Relaxed structures from a DFT study of these cases:
- the reaction Ba(Me2amd)* + F* + H(Me2amd)(g) → Ba(Me2amd)2* + HF(g) (Me2amd = N,N'-dimethylacetamidinate) at a top Ba atom (originally bonded to 7 F) on BaF2(111)
- the reaction Ba(Me2amd)2* → Ba vacancy + Ba(Me2amd)2(g) (Me2amd = N,N'-dimethylacetamidinate) at a top Ba atom (originally bonded to 7 F) on BaF2(111)
- the reaction Ba* + 2 F* → Ba vacancy + BaF2(g) at a top Ba atom (originally bonded to 7 F) on BaF2(111)
- the reaction Ba* + 2 F* + 2 H(Me2amd)(g) → Ba vacancy + Ba(Me2amd)2(g) + 2 HF(g) (Me2amd = N,N'-dimethylacetamidinate) at a top Ba atom (originally bonded to 7 F) on BaF2(111)
- the etch reaction BaF2(s) + 2 H(Me2amd)(g) → Ba(Me2amd)2(g) + 2 HF(g) (Me2amd = N,N'-dimethylacetamidinate) of bulk BaF2 (Fm-3m)
- a top Ba atom (originally bonded to 7 F) carrying 1 Me2amd (the surface has 1 F fewer; Me2amd = N,N'-dimethylacetamidinate) on BaF2(111)
- a top Ba atom (originally bonded to 7 F) carrying 2 Me2amd (the surface has 2 F fewer; Me2amd = N,N'-dimethylacetamidinate) on BaF2(111)

They can include metastable forms and reference structures, such as a clean host or a free molecule. Learned potentials proposed many of the starting structures, and made any amorphous part.

A slab (Ba27C8F52H18N4), relaxed in r2SCAN+rVV10 with the first 18 atoms held:
109
Lattice="13.0726 0 0 6.5363 11.3212 0 0 0 27.5" pbc="T T F"
F 0 -0.001 6
F 4.357 -0.001 6
F 8.715 -0.001 6
F 2.179 3.773 6
F 6.536 3.773 6.001
F 10.894 3.773 6.001
F 4.357 7.547 6.001
F 8.715 7.547 6.001
F 13.072 7.547 6
Ba 4.357 2.515 6.801
Ba 8.715 2.515 6.802
Ba 13.072 2.515 6.801
Ba 6.536 6.289 6.801
Ba 10.893 6.289 6.801
Ba 15.251 6.289 6.801
Ba 8.715 10.063 6.801
Ba 13.072 10.063 6.801
Ba 17.43 10.063 6.801
F 2.177 1.256 7.691
F 6.542 1.256 7.707
F 10.891 1.258 7.709
F 4.361 5.032 7.698
F 8.711 5.033 7.727
F 13.067 5.033 7.7
F 6.534 8.804 7.723
F 10.893 8.802 7.699
F 15.255 8.805 7.709
F 4.372 2.51 9.432
F 8.719 2.529 9.439
F 13.061 2.516 9.437
F 6.542 6.298 9.439
F 10.875 6.284 9.441
F 15.25 6.286 9.434
F 8.708 10.052 9.435
F 13.08 10.054 9.435
F 17.434 10.068 9.438
Ba 2.179 1.25 10.317
Ba 6.566 1.25 10.349
Ba 4.373 5.039 10.336
Ba 13.061 5.035 10.336
Ba 10.892 8.794 10.327
Ba 10.883 1.256 10.355
Ba 8.691 5.043 10.372
Ba 6.516 8.809 10.374
Ba 15.271 8.801 10.364
F 2.185 3.777 11.195
F 13.078 7.556 11.245
F 10.912 11.311 11.202
F 13.067 -0.001 11.263
F 6.546 3.758 11.275
F 10.848 3.784 11.283
F 4.372 7.536 11.282
F 8.689 7.563 11.296
F 15.268 11.31 11.281
F 2.174 1.241 12.93
F 13.033 5.042 12.946
F 6.599 1.24 13.004
F 10.903 1.222 12.992
F 4.438 5.039 12.957
F 10.897 8.768 12.964
F 15.318 8.806 12.994
F 8.582 5.116 13.087
F 6.445 8.841 13.068
Ba 2.212 3.764 13.791
Ba 10.945 11.29 13.806
Ba 13.103 0.059 13.9
Ba 6.512 3.702 13.943
Ba 10.865 3.787 13.892
Ba 13.088 7.549 13.872
Ba 8.735 7.613 13.934
Ba 4.341 7.477 14.023
Ba 15.281 11.29 13.992
F 4.339 2.408 14.542
F 13.124 2.601 14.536
F 15.204 6.19 14.55
F 8.782 10.148 14.568
F 8.716 2.53 14.721
F 10.884 6.304 14.686
F 13.057 10.046 14.694
N 5.366 5.515 15.974
N 6.614 7.438 15.971
N 16.284 9.292 15.992
N 17.505 11.231 15.965
H 12.088 1.679 16.059
H 4.293 3.733 16.14
H 7.755 9.195 16.098
H 15.247 7.489 16.188
C 5.84 6.576 16.628
C 16.749 10.361 16.635
C 11.434 1.081 16.696
C 4.465 4.643 16.715
C 15.373 8.428 16.729
C 7.078 8.602 16.716
H 14.372 8.875 16.85
H 3.482 5.103 16.905
H 10.619 1.748 17.013
H 6.263 9.281 17.008
H 12.018 0.834 17.594
H 7.634 8.345 17.629
H 4.859 4.326 17.69
H 15.723 8.164 17.735
C 5.45 6.8 18.076
C 16.36 10.585 18.085
H 4.39 6.599 18.226
H 15.278 10.513 18.204
H 5.66 7.808 18.419
H 10.148 0.223 18.473
H 5.995 6.105 18.722
H 16.791 9.8 18.713

A slab (Ba27C8F52H18N4), relaxed in r2SCAN+rVV10 with the first 18 atoms held:
109
Lattice="13.0726 0 0 6.5363 11.3212 0 0 0 27.5" pbc="T T F"
F 0 -0.001 6
F 4.357 -0.001 6
F 8.715 -0.001 6
F 2.179 3.773 6
F 6.536 3.773 6.001
F 10.894 3.773 6.001
F 4.357 7.547 6.001
F 8.715 7.547 6.001
F 13.072 7.547 6
Ba 4.357 2.515 6.801
Ba 8.715 2.515 6.802
Ba 13.072 2.515 6.801
Ba 6.536 6.289 6.801
Ba 10.893 6.289 6.801
Ba 15.251 6.289 6.801
Ba 8.715 10.063 6.801
Ba 13.072 10.063 6.801
Ba 17.43 10.063 6.801
F 2.177 1.256 7.69
F 6.543 1.256 7.709
F 10.891 1.257 7.711
F 4.362 5.032 7.698
F 8.711 5.033 7.727
F 13.067 5.032 7.699
F 6.533 8.804 7.722
F 10.893 8.802 7.697
F 15.256 8.805 7.709
F 4.373 2.51 9.432
F 8.719 2.528 9.44
F 13.06 2.515 9.437
F 6.542 6.297 9.438
F 10.874 6.284 9.441
F 15.25 6.286 9.434
F 8.708 10.052 9.434
F 13.081 10.055 9.434
F 17.434 10.069 9.438
Ba 2.18 1.251 10.314
Ba 4.373 5.039 10.337
Ba 13.06 5.034 10.335
Ba 10.892 8.795 10.325
Ba 6.567 1.251 10.352
Ba 10.881 1.255 10.359
Ba 8.69 5.041 10.372
Ba 6.516 8.807 10.373
Ba 15.272 8.801 10.364
F 2.185 3.777 11.192
F 13.078 7.556 11.241
F 10.912 11.313 11.202
F 6.545 3.758 11.279
F 10.847 3.782 11.283
F 4.372 7.534 11.281
F 8.69 7.562 11.293
F 15.268 11.309 11.287
F 19.605 11.32 11.259
F 2.176 1.244 12.927
F 13.03 5.04 12.943
F 6.601 1.244 13.009
F 10.902 1.219 13
F 4.439 5.038 12.959
F 10.897 8.772 12.958
F 15.321 8.807 12.992
F 8.582 5.113 13.087
F 6.446 8.84 13.067
Ba 2.209 3.766 13.79
Ba 10.945 11.294 13.804
Ba 0.035 0.056 13.89
Ba 10.863 3.787 13.891
Ba 8.738 7.613 13.928
Ba 13.085 7.55 13.866
Ba 6.511 3.705 13.952
Ba 4.34 7.473 14.026
Ba 15.277 11.28 14.003
F 13.121 2.602 14.542
F 15.201 6.193 14.543
F 4.34 2.413 14.553
F 8.785 10.149 14.564
F 8.716 2.527 14.729
F 10.883 6.305 14.683
F 13.051 10.042 14.69
N 17.506 11.148 15.94
H 12.028 1.637 15.999
N 5.337 5.517 15.992
N 6.623 7.415 15.956
N 16.247 9.234 16.023
H 4.212 3.769 16.132
H 7.748 9.184 16.072
H 15.087 7.511 16.16
C 5.837 6.573 16.632
C 16.769 10.284 16.646
C 11.458 0.989 16.667
C 4.43 4.651 16.734
C 7.085 8.582 16.695
C 15.342 8.376 16.774
H 3.472 5.135 16.977
H 6.267 9.251 17.001
H 10.653 1.61 17.089
H 14.405 8.88 17.054
H 12.13 0.737 17.502
H 7.65 8.331 17.604
H 4.852 4.276 17.677
H 15.778 7.965 17.696
C 5.492 6.882 18.074
H 5.079 7.89 18.149
C 16.505 10.561 18.113
H 9.4 0.166 18.229
H 4.778 6.188 18.503
H 15.955 9.766 18.605
H 17.446 10.713 18.646
H 6.395 6.872 18.69

A slab (Ba27C8F52H18N4), relaxed in r2SCAN+rVV10 with the first 18 atoms held:
109
Lattice="13.0726 0 0 6.5363 11.3212 0 0 0 27.5" pbc="T T F"
F 0 -0.001 6
F 4.357 -0.001 6
F 8.715 -0.001 6
F 2.179 3.773 6
F 6.536 3.773 6.001
F 10.894 3.773 6.001
F 4.357 7.547 6.001
F 8.715 7.547 6.001
F 13.072 7.547 6
Ba 4.357 2.515 6.801
Ba 8.715 2.515 6.802
Ba 13.072 2.515 6.801
Ba 6.536 6.289 6.801
Ba 10.893 6.289 6.801
Ba 15.251 6.289 6.801
Ba 8.715 10.063 6.801
Ba 13.072 10.063 6.801
Ba 17.43 10.063 6.801
F 2.179 1.258 7.706
F 6.54 1.254 7.709
F 10.893 1.254 7.703
F 4.359 5.032 7.694
F 8.714 5.03 7.701
F 13.071 5.033 7.702
F 6.531 8.808 7.724
F 10.893 8.807 7.701
F 15.252 8.803 7.723
F 4.371 2.508 9.432
F 8.72 2.511 9.439
F 13.069 2.514 9.434
F 6.537 6.301 9.435
F 10.888 6.295 9.437
F 15.253 6.292 9.434
F 8.705 10.065 9.439
F 13.08 10.055 9.438
F 17.419 10.059 9.44
Ba 10.894 1.249 10.345
Ba 2.181 1.265 10.346
Ba 4.363 5.032 10.328
Ba 8.712 5.032 10.338
Ba 13.077 5.036 10.346
Ba 10.895 8.812 10.333
Ba 6.554 1.243 10.352
Ba 6.506 8.82 10.365
Ba 15.252 8.787 10.378
F 4.365 0.002 11.249
F 2.189 3.782 11.225
F 6.535 3.761 11.244
F 8.683 7.578 11.239
F 0.009 0.004 11.268
F 10.898 3.768 11.251
F 4.362 7.538 11.291
F 13.061 7.561 11.272
F 15.265 11.28 11.295
F 4.356 5.054 12.948
F 6.573 1.241 12.995
F 10.898 1.212 12.965
F 2.201 1.262 12.995
F 8.712 5.026 12.95
F 13.108 5.1 12.959
F 10.901 8.818 12.974
F 15.271 8.65 13.057
F 6.378 8.893 13.09
Ba 8.69 7.599 13.833
Ba 4.377 0.004 13.881
Ba 13.108 0.076 13.933
Ba 2.224 3.777 13.897
Ba 6.544 3.757 13.872
Ba 10.892 3.772 13.865
Ba 13.006 7.551 13.928
Ba 8.74 0.004 13.961
Ba 4.372 7.455 13.985
F 13.116 2.582 14.539
F 6.617 6.306 14.579
F 10.782 6.324 14.569
F 4.398 2.475 14.675
F 8.714 2.538 14.689
F 8.721 10.082 14.688
F 13.057 10.066 14.699
H 15.289 7.714 15.759
N 16.449 9.462 15.834
N 14.186 5.574 15.929
N 11.055 0.114 16.013
N 3.398 5.469 15.974
H 12.1 5.715 16.057
H 12.093 1.906 16.243
H 5.474 5.529 16.162
C 15.485 8.556 16.428
C 12.937 5.31 16.627
C 15.307 5.277 16.59
H 14.511 9.026 16.631
C 16.824 10.51 16.574
C 4.612 5.148 16.711
C 11.407 1.279 16.814
H 4.758 4.066 16.847
H 12.738 4.234 16.763
H 10.538 1.901 17.075
H 15.823 8.084 17.362
H 12.886 5.768 17.625
H 4.655 5.612 17.705
H 11.92 1.029 17.753
H 14.473 3.904 18.029
C 15.226 4.693 17.986
C 16.295 10.642 17.988
H 15.204 10.717 17.977
H 3.098 4.282 18.326
H 10.153 0.184 18.513
H 16.532 9.746 18.564
H 14.912 5.46 18.699

A slab (Ba27C8F52H18N4), relaxed in r2SCAN+rVV10 with the first 18 atoms held:
109
Lattice="13.0726 0 0 6.5363 11.3212 0 0 0 27.5" pbc="T T F"
F 0 -0.001 6
F 4.357 -0.001 6
F 8.715 -0.001 6
F 2.179 3.773 6
F 6.536 3.773 6.001
F 10.894 3.773 6.001
F 4.357 7.547 6.001
F 8.715 7.547 6.001
F 13.072 7.547 6
Ba 4.357 2.515 6.801
Ba 8.715 2.515 6.802
Ba 13.072 2.515 6.801
Ba 6.536 6.289 6.801
Ba 10.893 6.289 6.801
Ba 15.251 6.289 6.801
Ba 8.715 10.063 6.801
Ba 13.072 10.063 6.801
Ba 17.43 10.063 6.801
F 2.178 1.255 7.705
F 6.534 1.256 7.7
F 10.892 1.257 7.701
F 4.352 5.034 7.724
F 8.716 5.033 7.701
F 13.075 5.033 7.703
F 6.536 8.803 7.695
F 10.898 8.803 7.708
F 15.253 8.804 7.723
F 4.349 2.522 9.437
F 8.707 2.517 9.435
F 13.072 2.518 9.433
F 6.526 6.282 9.434
F 10.9 6.287 9.437
F 15.25 6.3 9.44
F 8.728 10.053 9.432
F 13.083 10.06 9.436
F 17.429 10.059 9.433
Ba 2.173 1.249 10.345
Ba 6.53 1.252 10.331
Ba 10.892 1.251 10.343
Ba 8.713 5.033 10.335
Ba 13.08 5.035 10.344
Ba 6.537 8.797 10.328
Ba 4.328 5.049 10.362
Ba 10.914 8.796 10.351
Ba 15.267 8.813 10.376
F 6.493 3.784 11.236
F 10.901 3.773 11.247
F 8.724 7.553 11.244
F 6.532 11.305 11.226
F 10.895 11.311 11.247
F 8.697 0.002 11.269
F 2.179 3.761 11.262
F 4.365 7.546 11.292
F 13.114 7.557 11.293
F 8.718 5.037 12.95
F 6.512 8.79 12.95
F 2.186 1.226 12.991
F 6.526 1.246 12.973
F 10.85 1.192 12.954
F 13.114 5.054 12.963
F 10.926 8.777 12.995
F 4.201 5.123 13.089
F 15.396 8.866 13.057
Ba 6.477 3.768 13.83
Ba 8.679 0.06 13.925
Ba 15.203 3.698 13.925
Ba 10.895 3.776 13.863
Ba 8.733 7.546 13.873
Ba 6.551 11.274 13.896
Ba 10.896 11.297 13.88
Ba 13.084 7.525 13.959
Ba 4.44 7.578 13.988
F 13.033 2.445 14.529
F 8.627 2.598 14.571
F 6.563 6.208 14.582
F 4.344 2.495 14.69
F 10.878 6.277 14.7
F 8.766 10.041 14.681
F 13.062 10.076 14.697
N 15.27 7.463 15.842
H 16.187 9.342 15.755
N 10.978 0.042 15.925
N 14.195 5.452 15.996
N 5.65 9.423 15.964
H 9.81 1.774 16.061
H 6.599 7.576 16.163
H 13.254 3.609 16.268
C 15.569 8.752 16.436
C 10.589 1.257 16.624
C 14.576 6.587 16.571
H 14.674 9.356 16.646
C 18.32 10.53 16.583
H 11.422 1.97 16.742
C 6.503 8.513 16.714
C 13.389 4.55 16.804
H 7.52 8.905 16.869
H 12.381 4.945 17.009
H 16.165 8.697 17.358
H 10.183 1.076 17.628
H 6.101 8.251 17.701
H 13.836 4.307 17.777
C 14.163 6.883 17.998
C 18.794 10.871 17.983
H 12.454 0.616 18.082
H 13.083 6.765 18.114
H 14.436 7.88 18.324
H 6.621 10.329 18.258
H 14.624 6.162 18.678
H 18.018 10.622 18.714

A molecule (BaC8H18N4), relaxed in r2SCAN+rVV10:
31
BaC8H18N4
Ba -0.929 -0.563 -0.43
N -2.193 0.018 1.874
C -3.337 0.61 2.524
C -1.175 -0.395 2.63
C -1.233 -0.237 4.133
N -0.12 -0.934 2.013
C 1.025 -1.363 2.781
H -3.879 -0.087 3.18
H -3.093 1.491 3.135
H -4.048 0.942 1.764
H -1.232 0.823 4.398
H -0.401 -0.717 4.639
H -2.164 -0.652 4.522
H 1.793 -1.727 2.095
H 1.487 -0.559 3.371
H 0.806 -2.189 3.473
N 0.392 1.128 -1.9
C 0.779 2.517 -1.972
C 0.921 0.241 -2.748
C 1.905 0.649 -3.822
N 0.565 -1.036 -2.615
C 1.136 -2.008 -3.516
H 0.282 3.064 -1.169
H 1.859 2.681 -1.844
H 0.487 3.006 -2.913
H 1.608 0.232 -4.786
H 2.894 0.24 -3.598
H 1.996 1.726 -3.922
H 2.235 -2.035 -3.499
H 0.792 -3.005 -3.232
H 0.841 -1.86 -4.566
